{"formula": "c-BN", "case": "Cd substituting for B (CdB), 1-in-27 replacement", "xc": "rSCAN", "net spin moment of the cell [μB]": 1, "largest spin moment on one atom [μB]": 0.128}
{"formula": "Na2AgCl3", "sg": "C2/m", "case": "Zn substituting for Ag, 1 in 5", "xc": "DFT-PBEsol", "remark": "doubtful: it relaxed to a cell whose proportions differ from the given one's by over 8%", "net spin moment of the cell [μB]": 0.925, "largest spin moment on one atom [μB]": 0.337}
{"formula": "Mg3 S2 Se1", "sg": "Immm, no. 71", "case": "P substituting for S (PS), 1-in-18 replacement", "xc": "DFT-HSE06", "net spin moment of the cell [μB]": 1, "largest spin moment on one atom [μB]": 0.452}
{"formula": "Pt3 S5 Se1", "case": "Sb substituting for Pt (SbPt) (next to 6 S) in a sheet, 1-in-9 replacement", "xc": "vdW-DF2", "net spin moment of the cell [μB]": 1, "largest spin moment on one atom [μB]": 0.101}
{"formula": "h-YInO3", "case": "P substituting for O (PO) (site 3 of 4), 1-in-18 replacement", "xc": "r2SCAN+rVV10", "net spin moment of the cell [μB]": 1, "largest spin moment on one atom [μB]": 0.431}
{"formula": "Ba1 O8 Ti1 V2", "sg": "C2/m, no. 12", "case": "As substituting for O (As_O) (site 1 of 3), 1-in-32 replacement", "xc": "LDA+U", "net spin moment of the cell [μB]": 0.998, "largest spin moment on one atom [μB]": 0.265}
{"formula": "SrGa2O4", "sg": "Ama2", "case": "neutral O interstitial, 42-atom cell", "xc": "DFT-PBEsol", "net spin moment of the cell [μB]": 2, "largest spin moment on one atom [μB]": 1.196}
{"formula": "Al2 Ba1 Bi2 O7", "sg": "R32, no. 155", "case": "Sn substituting for Bi (SnBi), 1-in-8 replacement", "xc": "EV93", "net spin moment of the cell [μB]": 1.001, "largest spin moment on one atom [μB]": 0.323}
{"formula": "isokite (CaMgPO4F)", "case": "neutral F monovacancy (VF), 32-atom simulation cell", "xc": "TM", "net spin moment of the cell [μB]": 1, "largest spin moment on one atom [μB]": 0.054}
{"formula": "rutile SnO2", "sg": "P4_2/mnm, no. 136", "case": "Mg substituting for Sn (MgSn), 1-in-8 replacement", "xc": "MVS", "net spin moment of the cell [μB]": 1.969, "largest spin moment on one atom [μB]": 0.238}
{"formula": "As1 Ca1 Mn2 N1", "sg": "Cmcm, no. 63", "case": "neutral interstitial Ca (Ca_i), 30-atom simulation cell", "xc": "MS0", "net spin moment of the cell [μB]": 0.001, "largest spin moment on one atom [μB]": 3.701}
{"formula": "Cs6Na3Ir3O2Cl16", "sg": "P-1", "case": "far pair", "xc": "rVV10", "net spin moment of the cell [μB]": 2, "largest spin moment on one atom [μB]": 0.424}